crystal; space group; functional; result
InV₂O₅; No. 63; r2SCAN; "ρ_calc 5.10 g/cc; E_compound − E_competing phases 59 meV per atom; cohesion energy 5.60 eV per atom; DOS(E_F) 0.20 per eV per atom"
CuIn₃P₂Te₂; No. 115; r²SCAN+rVV10; "ρ_calc 5.46 g/cc; E_compound − E_competing phases 12 meV per atom; cohesion energy 3.34 eV per atom"
AgIn₂AsSe₂; No. 119; r²SCAN+rVV10; "ρ_calc 5.68 g/cc; E_compound − E_competing phases 15 meV per atom; cohesion energy 3.26 eV per atom"
Ca4N2S; Cmcm; r2SCAN; "ρ_calc 2.76 g/cc; E_compound − E_competing phases 17 meV per atom; cohesion energy 4.35 eV per atom"
ZrIrSi; Pnma; LDA; "ρ_calc 11.13 g/cc; E_compound − E_competing phases -120 meV per atom; DOS(E_F) 0.60 per eV per atom"
Tm₅Ir₄Ge₁₀; No. 127; r2SCAN; "ρ_calc 10.97 g/cc; E_compound − E_competing phases -4 meV per atom; DOS(E_F) 0.33 per eV per atom"
BaRhBi; No. 12; r2SCAN; "ρ_calc 8.20 g/cc; E_compound − E_competing phases 41 meV per atom; cohesion energy 3.95 eV per atom; DOS(E_F) 0.38 per eV per atom"
BaInBi; No. 156; r²SCAN+rVV10; "ρ_calc 6.87 g/cc; E_compound − E_competing phases 48 meV per atom; cohesion energy 3.24 eV per atom"
Sc₄GeS₃; No. 12; r²SCAN+rVV10; "ρ_calc 3.93 g/cc; E_compound − E_competing phases 12 meV per atom; cohesion energy 5.64 eV per atom; DOS(E_F) 0.35 per eV per atom"
Ni₅SiS₂; No. 139; r2SCAN; "ρ_calc 5.93 g/cc; E_compound − E_competing phases -3 meV per atom; cohesion energy 4.70 eV per atom; DOS(E_F) 0.41 per eV per atom"
PbNi₇B₁₆O₃₂; No. 5; r²SCAN+U; "ρ_calc 4.79 g/cc; E_compound − E_competing phases 61 meV per atom"
MoSiB; No. 63; r2SCAN; "ρ_calc 6.83 g/cc; E_compound − E_competing phases 164 meV per atom; cohesion energy 5.78 eV per atom; DOS(E_F) 0.39 per eV per atom"